When vanadium(III) fluoride (VF₃) [C2/c] is calculated with r2SCAN+U, the hole eff. mass (b direction) is 7.0 m_e, the effective mass of holes at an angle of 13° to [101̄] is 7.1 m_e and the effective mass of holes at an angle of 19° to [101] is 9.7 m_e.

We ran r2SCAN+U on Sc2Ti4O9 [Cc] and found that its hole eff. mass (b direction) is 5.4 m_e and its effective mass of holes at an angle of 3° to [101̄] is 22 m_e.

When C₆H₆BFO₂ [P2₁/c] is calculated with r2SCAN+rVV10, the hole eff. mass (b direction) is 1.8 m_e and the m*_h,a is 9.8 m_e.

We ran r2SCAN+rVV10 on CsNaZnTe₂ [C2/c] and found that its hole eff. mass (10° from a) is 0.47 m_e, its hole eff. mass (b direction) is 1.2 m_e and its m_h at 10° to the (001) plane normal is 1.9 m_e.

We ran r2SCAN+rVV10 on CsNbOCl4 [C2] and found that its hole eff. mass (8° from a) is 1.8 m_e, its hole eff. mass (b direction) is 4.9 m_e and its m_h at 8° to the (001) plane normal is 5.2 m_e.

When NdMnO4 [I41/amd] is calculated with r2SCAN+U, the hole eff. mass (ab plane) is 7.0 m_e and the effective mass of holes in the c direction is 1.9 m_e.

When GdHS [P6̄m2] is calculated with r2SCAN meta-GGA, the hole eff. mass (ab plane) is 0.25 m_e and the effective mass of holes in the c direction is 1.4 m_e.

When YbCmV₂O₈ [I4̄m2] is calculated with r2SCAN meta-GGA, the hole eff. mass (ab plane) is 16 m_e and the effective mass of holes in the c direction is 6.4 m_e.

When Tl₃U₂NpSe₆ [C2/m] is calculated with r2SCAN+rVV10, the hole eff. mass (2° from a) is 0.60 m_e, the hole eff. mass (b direction) is 1.2 m_e and the m_h at 2° to the (001) plane normal is 11 m_e.

When Cs3Na3Bi2 [P3m1] is calculated with r2SCAN+rVV10, the hole eff. mass (ab plane) is 3.8 m_e and the effective mass of holes in the c direction is 23 m_e.

When Li2MnCrF6 [P1] is calculated with r2SCAN+U, the m_h* (27° from b*) is 6.4 m_e and the effective mass of holes at 16° to the c-axis is 22 m_e.

We ran r2SCAN+rVV10 on C₁₁H₁₂N₂OS [P1̄] and found that its hole eff. mass (7° from a) is 4.6 m_e and its m_h* (7° from b*) is 16 m_e.

We ran r2SCAN+rVV10 on Ba₃Si₂As₄ [C2/c] and found that its hole eff. mass (7° from a) is 1.2 m_e, its hole eff. mass (b direction) is 2.2 m_e and its m_h at 7° to the (001) plane normal is 2.3 m_e.

We ran r2SCAN meta-GGA on K₄TlF₅ [I4/m] and found that its hole eff. mass (ab plane) is 23 m_e and its effective mass of holes in the c direction is 0.47 m_e.

We ran r2SCAN meta-GGA on NaAgTc₂O₈ [P3̄m1] and found that its hole eff. mass (ab plane) is 6.0 m_e.

When Na₂LiCuTe₂ [Ibam] is calculated with r2SCAN meta-GGA, the effective mass of holes in the c direction is 0.65 m_e, the m*_h,a is 0.69 m_e and the hole eff. mass (b direction) is 2.0 m_e.

When CrAsS [Pca2₁] is calculated with r2SCAN meta-GGA, the m*_h,a is 0.61 m_e, the effective mass of holes in the c direction is 0.88 m_e and the hole eff. mass (b direction) is 1.0 m_e.

When C14H12N2O2 [Pc] is calculated with r2SCAN+rVV10, the hole eff. mass (b direction) is 2.8 m_e and the effective hole mass along the ab-plane normal is 22 m_e.

When Cs₂LiNd(BO₃)₂ [Pbcm] is calculated with r2SCAN meta-GGA, the m*_h,a is 3.0 m_e, the hole eff. mass (b direction) is 6.6 m_e and the effective mass of holes in the c direction is 12 m_e.

When PrHoH₂Br₄ [P6̄m2] is calculated with r2SCAN+rVV10, the hole eff. mass (ab plane) is 2.4 m_e and the effective mass of holes in the c direction is 5.5 m_e.

When C₁₂H₈CoN₄ [C2/c] is calculated with r2SCAN+rVV10, the m*_h,a is 0.90 m_e, the hole eff. mass (b direction) is 13 m_e and the effective hole mass along the ab-plane normal is 16 m_e.

When Cu2HfSeS2 [C2/m] is calculated with r2SCAN meta-GGA, the hole eff. mass (b direction) is 0.34 m_e, the m_h at 8° to the (001) plane normal is 1.6 m_e and the hole eff. mass (8° from a) is 1.9 m_e.

When BaYIO₆ [P312] is calculated with r2SCAN meta-GGA, the hole eff. mass (ab plane) is 4.2 m_e and the effective mass of holes in the c direction is 5.2 m_e.

When TlMnBr₆ [C2/m] is calculated with r2SCAN+U+rVV10, the m*_h (∥ [101]) is 0.80 m_e, the m*_h (∥ [101̄]) is 19 m_e and the hole eff. mass (b direction) is 23 m_e.

When Sr₃Co₂O₆ [C2/c] is calculated with r2SCAN+U, the hole effective mass at 32° from the normal to the bc plane is 3.2 m_e, the hole eff. mass (b direction) is 10 m_e and the effective mass of holes at 32° to the c-axis is 16 m_e.

We ran r2SCAN meta-GGA on LaAgZnF6 [P42nm] and found that its hole eff. mass (ab plane) is 3.8 m_e.

When Li₂PbNiO₄ [Imma] is calculated with r2SCAN+U, the m*_h,a is 0.70 m_e and the hole eff. mass (b direction) is 48 m_e.

When PaOSI [R3m] is calculated with r2SCAN+rVV10, the hole eff. mass (ab plane) is 0.53 m_e and the effective mass of holes in the c direction is 4.1 m_e.

When SrCo(PO₄)₂ [P1̄] is calculated with r2SCAN+U, the hole effective mass at 10° from the normal to the bc plane is 4.2 m_e, the m_h* (20° from b*) is 12 m_e and the effective mass of holes at 17° to the c-axis is 20 m_e.

When C18H10Br2N2O4 [P21/c] is calculated with r2SCAN+rVV10, the effective mass of holes in the c direction is 2.1 m_e and the hole eff. mass (b direction) is 5.4 m_e.

We ran r2SCAN meta-GGA on RbCaZnF₆ [Imma] and found that its hole eff. mass (b direction) is 1.3 m_e, its effective mass of holes in the c direction is 6.8 m_e and its m*_h,a is 7.6 m_e.

When Cr(C3H6O)2(SCN)2 [P-1] is calculated with r2SCAN+rVV10, the m*_h,a is 1.8 m_e.